[harmonic transition-state theory on RPBE//rev-vdW-DF2] the reaction Ti(cyclo[CCHCHCHCH])(CH3)2(Cp)* → Ti(CH3)2(Cp)* + cyclo[CCHCHCHCH]* on Si-terminated TiSi(210) (axes b < c < a) (remark: an adsorbate's ring lies on the surface, and has nearly left its metal): base-10 logarithm of the forward reaction rate constant in s⁻¹ at 200 °C = 0.2, base-10 logarithm of the forward reaction rate constant in s⁻¹ at 300 °C = 2.3, base-10 logarithm of the forward reaction rate constant in s⁻¹ at 400 °C = 3.8
[PBE0-D3(BJ)//ωB97X-D3(BJ)] ligand redistribution VOCl3(g) + Al(C2H5)3(g) → VO(C2H5)Cl2(g) + Al(C2H5)2Cl(g) (remark: not checked against measurements; a lower saddle may exist; one step's saddle wasn't found in DFT): enthalpy of the singlet transition state for step 1 of 2 relative to the separated reactants at 298 K = -25.1 kJ/mol
[rev-vdW-DF2] Si(110) covered with hydrogen except at the reacting site, band of the bend of SiH bonded to three Si (2 modes per cell) at the reacting site after the step Ge2H6(g) → Ge2H5* + H* (at two bonded surface atoms (bare Si and bare Si)), lateral cell size 1.3 nm² (remark: the product may have lower forms): intensity-weighted band centre (harmonic) = 612 cm^-1
[r2SCAN+rVV10] hydroxylated monoclinic HfO2(-111) slab carrying 2.3 bridging and 2.3 terminal OH groups per square nanometer, band of the Hf-O stretch of OH bonded to Ga and Hf (mixed with the Ga-O stretch of OH bonded to Ga and Hf; one mode per cell) at the reacting site after the step O-H* + GaEt3 → O-GaEt2* + C2H6, lateral cell size 1.3 nm² (remark: the product may have lower forms): average interatomic distance in the bonds that stretch = 2.130 Å, Cartesian IFC between the bonded atoms in the bond direction = 7.1 eV/Å²
[r²SCAN] extra La atom in ordinary-density amorphous SiO2 built by bond switching, energetically preferred site of each cell, arithmetic mean over cells (remark: not checked against measurements; the glass is a bond-switching model): (3+/2+) CTL above the VBM = 2.19 eV, (2+/+) CTL above the VBM = 2.54 eV, (+/0) CTL above the VBM = 5.02 eV
[HSE06 ΔSCF on r2SCAN+rVV10 geometries] hydroxylated (111) surface of bixbyite-type Y2O3 with a bridging OH coverage of 3.1 nm⁻², surface Y atom (bonded to 5 O, and to Cl of the adsorbate; 1.5 Å below the adsorbate-free surface's top heavy atom) beside reacted MoO2Cl2 (split into ClMoO2 (on O and Y) and Cl (on Y)), surface coverage 0.52 nm⁻² (remark: its lab check passed, but had no case like this; other products may be lower; less sure for a transition metal in a compound): EB(Y 3d5/2) − EB(substrate Y 3d5/2) = 0.50 eV
[r2SCAN ΔSCF on r2SCAN+rVV10 geometries] bare InP(110), surface In atom (bonded to 3 P, and to I of the adsorbate; 0.2 Å below the adsorbate-free surface's top heavy atom; one of 2 alike) beside reacted SiH2I2 (split into H2ISi (on In and P) and I (on In)), coverage 0.68 per nm² (remark: its lab check passed, but had no case like this; its calibration, in a metal, may not carry over; other products may be lower): In 3d5/2 BE (vs. E_vac of the adsorbate-free surface, one-point calibration to experiment) = 449.34 eV
[TASK on r2SCAN geometries] titanium-doped P6₃mc ZnO with 1.39% substitution on the zinc sublattice (5.9×10²⁰ dopant atoms/cm³), neutral dopants in a periodic supercell, undoped r2SCAN lattice parameters, without SOC (remark: not checked against measurements): mean energy of the third-lowest Ti d level in the conduction band (above the valence band edge) = 4.49 eV, bottom of the third-lowest Ti d level in the conduction band (above the valence band edge) = 4.26 eV, top of the third-lowest Ti d level in the conduction band (above the valence band edge) = 4.84 eV, filling of the third-lowest Ti d level in the conduction band = 0.0 %, share on Ti of the third-lowest Ti d level in the conduction band = 56 %
[r2SCAN+rVV10] single Co adatom on the Al(111) surface alloy with 25 at.% In in the outermost layer (remark: not checked against measurements; the adatom is metastable, as it's lower once it enters or rearranges the surface; functionals disagree on its spin; the added element's arrangement is assumed): activation energy for adatom hopping along the easiest direction = 0.696 eV, surface exchange barrier = 0.602 eV
[RPBE] MgF2 (space group P42/mnm, no. 136), rutile-type structure, uniaxial tension along [110], other stresses relaxed (remark: not checked against measurements; in r2SCAN an instability sets in before the peak): critical engineering strain εc at peak tensile stress = 13.8 %
[r2SCAN+rVV10//rev-vdW-DF2] HCOOH on ruthenium(0001) with a chd precoverage of 1.3 per nm², 1.59 nm² cell, chd: 1,3-cyclohexadiene (remark: the same calculation in rev-vdW-DF2 missed its lab check on clean surfaces; the search may have missed a lower arrangement of the layer; the clean surface's cell may differ in width): change in adsorption energy relative to the clean surface (positive = weaker binding) = 0.07 eV
[rev-vdW-DF2//r2SCAN+rVV10] beta-ZrF4 (-111), reaction Zr* + 4 F* + 3 H2(g) → Zr vacancy + ZrH3F(g) + 3 HF(g) at a top Zr atom (originally bonded to 6 F), lateral cell area of 1.80 nm² (remark: r2SCAN+rVV10 missed its lab check on which materials etch): net reaction energy per atom removed = 9.02 eV
[GGA-PBEsol] ZrN (space group Fm-3m, no. 225), molybdenum atoms randomly occupying zirconium lattice sites, concentration 24% on the zirconium sublattice, 12.0 per 100 sites overall: density of states at the Fermi level = 0.27 states/(eV atom)
[r²SCAN] GaAs, point defect Pd_Ga, total spin moment of 2 μB in the -1 charge state and 1 μB in the -2 charge state (remark: the spin is unsure; this method missed its lab check): (−/2−) CTL above the VBM = 0.93 eV, (−/2−) CTL below the CBM = 0.02 eV
[HSE] α-quartz SiO2 (space group P3221), Ag on Si's site, charge +1, spin 1, about C1 symmetry, nucleus: O with 2 Si at 1.60 to 1.62 Å, 2.54 Å from the atom with the most spin (remark: a lower, rearranged state exists; may be spin-contaminated): smallest-magnitude principal value of the ¹⁷O hyperfine tensor = 5.48 MHz, ¹⁷O principal hyperfine coupling constant (middle by magnitude) = 5.51 MHz, principal component of A(¹⁷O) with the largest absolute value = -15.0 MHz, core contribution to the ¹⁷O Fermi contact term = 5.60 MHz
[HSE] MgO, point defect Ga_Mg, total spin moment of 0 μB in the +1 charge state and 1 μB in the 0 charge state (remark: one charge is never the lowest (negative U); from an extrapolated curve; such barriers missed their lab check, and real ones can be far lower): classical electron capture barrier at charge +1 from the configuration coordinate diagram = 0.14 eV, Marcus barrier for electron capture in charge state +1 = 0.16 eV
[r2SCAN+rVV10] wurtzite-type ZnO substituted with lithium on 4.17% of the cation sites and compensating oxygen vacancies on 2.08% of the oxygen sites, σ = 0, single SQS configuration, Zn46Li2O47 (remark: not checked against measurements): static relative permittivity εr normal to c at constant strain = 8.55, low-frequency dielectric constant for E ∥ c, clamped cell = 9.43
[DD-PBE0 on HSE06 geometries] sapphire (Al2O3), point defect Os_Al, charge 0, spin 1/2, about C3 symmetry, nucleus: Al with 6 O at 1.85 to 1.97 Å, 2.81 Å from the atom with the most spin, mean of 3 alike (remark: the isotropic part lacks core polarization): ²⁷Al Fermi contact coupling A_iso = 4.39 MHz, ²⁷Al dipolar hyperfine coupling b (A∥ = a_iso + 2b) = 0.69 MHz
[RPBE ΔSCF on r2SCAN+rVV10 geometries] bare Cu(111), N atom (bonded to 2 C and Zr, and to Cu of the surface; one of 2 alike) of intact adsorbed Zr(NMe2)4, coverage 0.67 per nm² (remark: its lab check passed, but had no case like this): N 1s core-level binding energy (CLBE, Fermi-level reference, aligned to one measured peak) = 398.25 eV
[harmonic transition-state theory on optB88-vdW//rev-vdW-DF2] dissociation of adsorbed HI into adsorbed H and I on Rh(111) with 11.9 preadsorbed F atoms per nm², simulation cell of 1.01 nm² in the surface plane (remark: the same calculation in rev-vdW-DF2 missed its lab check on clean surfaces' barriers; no saddle, as the path falls straight to the products): log10(k_rev/s⁻¹) at 300 °C, per site at unit coverages = 8.2
[harmonic transition-state theory on optB88-vdW//rev-vdW-DF2] the reaction HI* → H* + I* on Mo(110) precovered with 12.5 CO per nm², 1.12 nm² cell (remark: the same calculation in rev-vdW-DF2 missed its lab check on clean surfaces' barriers; the saddle is mainly another motion than the bond's breaking): base-10 logarithm of the forward reaction rate constant in s⁻¹ at 200 °C = 1.6, base-10 logarithm of the forward reaction rate constant in s⁻¹ at 300 °C = 3.3, base-10 logarithm of the forward reaction rate constant in s⁻¹ at 400 °C = 4.5, log10(k_rev/s⁻¹) at 300 °C, per site at unit coverages = -1.1, log10(reaction probability per collision from the gas) at 300 °C, site blocking by the layer ignored = -8.8
[HSE] ordered Mg0.75Cd0.25Te (space group P-43m, no. 215), point defect Pb_Cd, atomically ordered alloy: zero-phonon line for electron capture in charge state +1 = 1.98 eV, dFC (electron capture, initial charge state +1) = 0.31 eV, mean phonon energy Eph for capture of an electron by the +1 charge state = 22 meV, S (Huang–Rhys, lower bound) for e⁻ capture at q = +1 = 13.8, configuration-coordinate crossing-point barrier for electron capture by the +1 charge state = 2.25 eV, peak emission energy Eem for electron capture at charge +1 (if radiative) = 1.67 eV
[LAK on r2SCAN geometries] amorphous ternary oxide containing indium and gallium in a mole ratio of 1 to 1, O atom (bonded to 1 In and 2 Ga; 2.92 Å from the defect) at interstitial H (charge +1; as a hydroxyl; nearest metals In at 2.5 Å, In at 2.6 Å, In at 2.7 Å, Ga at 2.8 Å and Ga at 2.8 Å) (remark: such values missed their lab check; a learned potential made the glass; includes a lasting rearrangement of the glass): ¹⁷O quadrupole coupling constant (C_Q) = 5.69 MHz
[DD-r2SCAN + one-dimensional multiphonon theory with HSE06 coupling] wurtzite AlN (space group P63mc), C on Al's site, net spin 1 μB at charge 0 and 0 μB at charge -1 (remark: such values missed their lab check badly, and real capture can be far faster): electron-capture cross section of the 0 charge state at 300 K, direct multiphonon process = 4.1e-15 cm²
[HSE] B-Ta2O5 (space group C2/c, no. 15), point defect Pt_Ta (remark: spin-orbit coupling matters here, and is left out; less sure for a partly filled d or f shell; a charge may not be stable; an unsure finite-size correction; the host's gap is unsure): (3−/5−) CTL above the VBM = 4.53 eV, (3−/5−) CTL below the CBM = 0.22 eV
[r2SCAN+rVV10//rev-vdW-DF2] dissociation of adsorbed CNH into CN* and H* on Al-terminated ZrAl3(110) (D0₂₃ structure) (remark: not checked against measurements): reaction energy with each species adsorbed separately = -0.40 eV
[HSE06 ΔSCF on r2SCAN geometries] amorphous In-Zn oxide (In:Zn = 2:1), In atom (neighbours O at 2.11, 2.20, 2.20 and 2.23 Å; H at 1.80 Å; nearest metal In at 3.14 Å; 1.8 Å from the defect) at an O vacancy holding one H (charge +1; as H on metal; the missing O was bonded to 3 In and 1 Zn; nearest metals In at 2.3 Å, In at 2.4 Å, In at 2.4 Å, Zn at 2.7 Å and In at 2.9 Å) (remark: not checked against measurements; a learned potential made the glass; the structure isn't a minimum in HSE06; includes a lasting rearrangement of the glass; without the cell's charged background, about 0.2 eV higher per unit of positive charge): In 3d binding energy relative to the average for indium in the defect-free film = 0.13 eV
[rev-vdW-DF2] the reaction CH2CH* → CH2C* + H* on Al/Cu-terminated θ-CuAl2(101) (remark: this method missed its lab check; the surface itself rearranges): activation energy from the adsorbed reactant = 1.57 eV
[PBE0-D3(BJ) on r2SCAN+rVV10 geometries] amorphous SiOCN with 11 at.% H (Si40O40N18C10H14 model), reaction Si-N + CH3OH → Si-OCH3 + H-N of one molecule with one Si-N bond, lowest among the bonds of this kind examined (remark: the same calculation in r2SCAN+rVV10 missed its lab check on reaction energies; the glass is a bond-switching model): ΔEr with respect to the isolated gas molecule and the empty glass host (exothermic if < 0) = -1.39 eV
[PBEsol (partly with r2SCAN force constants) + T-matrix and Boltzmann transport] bixbyite In2O3 (space group Ia-3), Sc on In's site, C2-symmetric In site, charge +2, no free-carrier scattering (remark: the same calculation in r2SCAN missed its lab check on dopants that give free carriers; the defect's scattering is probably a little low): defect density threshold for 10% suppression of κph at T = 300 K = 7.7e+19 cm⁻³
[LC-ωPBE-D3(BJ)/SMD//B3LYP-D4 with no outer waters] aqueous conversion of [Cd(C2H8N2)(OH)(H2O)2]⁺ (distorted trigonal bipyramidal, singlet, ligand bound by 2 amine N) to [Cd(C2H8N2)(OH)]⁺ (trigonal planar, singlet, ligand bound by 2 amine N), balanced by liquid water; ligand, in any protonation state: ethylenediamine (remark: not checked against measurements): standard Gibbs energy change at 25 °C = 5.9 kJ/mol
[HSE06 on r2SCAN+rVV10 geometries] α-In2Se3-type monolayer of In2SeTe2 (Te-In-Se-In-Te from the bottom), coherent reversal path at constant lattice (remark: not checked against measurements; not at this method's own saddle): barrier to ferroelectric switching = 111.08 meV per 5-atom cell